{"formula": "InGaZnO4 in the amorphous state", "case": "O atom (bonded to 2 In, 1 Ga and 1 Zn; 3.59 Å from the defect) at an O vacancy holding one H (charge +1; as H on metal; the missing O was bonded to 2 In and 1 Zn; nearest metals In at 2.1 Å, In at 2.1 Å, Zn at 2.3 Å, Ga at 2.9 Å and Zn at 3.1 Å)", "xc": "LAK on r2SCAN geometries", "remark": "such values missed their lab check; a learned potential made the glass; the structure isn't a minimum in HSE06", "¹⁷O quadrupole coupling constant (C_Q) [MHz]": -2.72}